polar o-HfO2 co-doped on the cation sublattice with Al (6.25%) and W (3.12%), σ = 0, single SQS configuration, Hf29Al2WO64
functional: DFT-r2SCAN
remark: not checked against measurements; uncertain, as one strain is very soft
K_VRH: 163 GPa
VRH shear modulus: 100 GPa